Computed values

According to MACE-MPA-0 (machine-learned potential), Mn-site Cr in L12 MnPt3 in No. 221 (on 1 of 8 sublattice sites) has an energy of substitution of 0.64 eV.

According to PBE, Cd-site Ag in Lu2CdS4 in No. 141 (on 1 of 4 sublattice sites) has an energy of substitution of 1.91 eV.

At the PBE+D3(BJ) level, a two-dimensional structure of ScNbSe4 in No. 10 (layer count 2) shows a near-Fermi-level density of states (DOS, window half-width ≈ 0.2 eV) of 0.172 states/eV per atom.

According to PBE, LaPdGa3 in No. 119 has a near-Fermi-level density of states (DOS, window half-width ≈ 0.4 eV) of 0.402 states/eV per atom.